According to HISS + one-dimensional multiphonon theory with HSE06 coupling, the H_{i} defect in beta-silicon nitride (P6_3/m) (μ_tot(q = +1) = 0 μB, μ_tot(q = 0) = 1 μB, q = 0 in a metastable atomic configuration) (remark: one charge is never the lowest (negative U); from an extrapolated curve; other routes probably dominate; near or past the s-wave limit, so it only shows fast capture; such values missed their lab check badly, and real capture can be far faster) has a direct non-radiative multiphonon capture cross-section for electrons at 300 K, defect initially in charge state +1 of 7.6e-14 cm². According to DD-r²SCAN + one-dimensional multiphonon theory with HSE06 coupling, the B_{i} defect in monoclinic hafnium oxide (N↑ − N↓ equivalent to 0 μB at q = +1 and 1 μB at q = 0) (remark: one charge is never the lowest (negative U); from an extrapolated curve; near or past the s-wave limit, so it only shows fast capture; such values missed their lab check badly, and real capture can be far faster) has a direct non-radiative multiphonon capture cross-section for electrons at 300 K, defect initially in charge state +1 of 1.3e-12 cm². According to r²SCAN + one-dimensional multiphonon theory with HSE06 coupling, interstitial Pt in wurtzite GaN (P63mc) (net spin 0 μB at charge +4 and 1 μB at charge +3) (remark: one charge is never the lowest (negative U); one charge would lose its carrier to a band; from an extrapolated curve; other routes probably dominate; depends on where the coupling is taken; such values missed their lab check badly, and real capture can be far faster) has a direct non-radiative multiphonon capture cross-section for electrons at 300 K, defect initially in charge state +4 of 1.5e-23 cm². At the HSE06 + one-dimensional multiphonon theory level, Zn on Ga's site next to a vacancy of O in InGaZnO4 (P2/m) (with its cations ordered, on the O site with 2 Ga + 2 Zn neighbours at a mean 1.99 Å, net spin 1 μB at charge 0 and 0 μB at charge -1) (remark: one charge is never the lowest (negative U); other routes probably dominate; such values missed their lab check badly, and real capture can be far faster) shows a direct multiphonon hole capture cross-section at 300 K, charge state -1 of 1.9e-23 cm², a direct multiphonon hole capture cross-section at 450 K, charge state -1 of 3.9e-22 cm², a direct multiphonon rate coefficient for hole capture at T = 300 K into the defect with initial charge q = -1 of 1.5e-16 cm³/s and an activation energy of the hole capture cross section near 300 K for charge state -1 of 0.18 eV. At the HSE06 + one-dimensional multiphonon theory level, the N_{i} defect in 4H-silicon carbide (N↑ − N↓ equivalent to 0 μB at q = +1 and 1 μB at q = 0) (remark: depends on where the coupling is taken; such values missed their lab check badly, and real capture can be far faster) shows a direct multiphonon hole capture cross-section at 300 K, charge state 0 of 1.4e-16 cm², a direct multiphonon hole capture cross-section at 150 K, charge state 0 of 1.8e-16 cm², a direct multiphonon hole capture cross-section at 450 K, charge state 0 of 1.5e-16 cm², a direct multiphonon rate coefficient for hole capture at T = 300 K into the defect with initial charge q = 0 of 1.3e-09 cm³/s and an activation energy of the hole capture cross section near 300 K for charge state 0 of 0.00 eV.